First-principles data

Crystal & Symmetry & Method & Result \\
\hline
Cu2IrGa & F-43m & r2SCAN & Ga 4p orbital occupancy per atom 2.5; centroid of the occupied Ga 4p PDOS (EF = 0) -4.52 eV \\
Cu2Ti3P6TeO24 & R3 & r2SCAN & Cu 3d orbital occupancy per atom 9.8; barycentre of the filled part of the Cu 3d band referenced to the valence band edge Ev -0.41 eV; Ti 3d orbital occupancy per atom 1.9; barycentre of the filled part of the Ti 3d band referenced to the valence band edge Ev -6.38 eV; P 3p orbital occupancy per atom 1.0; barycentre of the filled part of the P 3p band referenced to the valence band edge Ev -7.71 eV \\
FeNi9Si2 & P4/mmm & r2SCAN & Fe 3d orbital occupancy per atom 6.5; centroid of the occupied Fe 3d PDOS (EF = 0) -3.83 eV; Ni 3d orbital occupancy per atom 8.8; centroid of the occupied Ni 3d PDOS (EF = 0) -2.32 eV; Si 3p orbital occupancy per atom 3.1; centroid of the occupied Si 3p PDOS (EF = 0) -5.13 eV \\
CrTi5(PO4)6 & P1 & r2SCAN+U & O 2p orbital occupancy per atom 5.0; barycentre of the filled part of the O 2p band referenced to the valence band edge Ev -5.59 eV \\